Compound; Symmetry; Functional; Remark; Mean atomic volume [Å³ per atom]
Fe4Te3SeS4; Cm; PET-OMat-S (machine-learned potential); -; 17
TiPtAl5; P4/mmm; PET-OMat-S (machine-learned potential); -; 17
Ti4ZnAlC2; Amm2; DFT (PBEsol); -; 14
Ac2Cu2O5; C2/m; r2SCAN meta-GGA; -; 15
ordered PbS0.8Se0.2; I4/m; DFT (PBEsol); -; 26
YZn2O6; P-31m; r2SCAN meta-GGA; -; 12
HfTaTeSSe2; C2/m; r2SCAN+D3(BJ); -; 25
hafnium dichloride (HfCl2); Cm; MACE-MPA-0+D3(BJ) (machine-learned potential); doubtful: it relaxed to a cell whose proportions differ from the given one's by over 8%; 22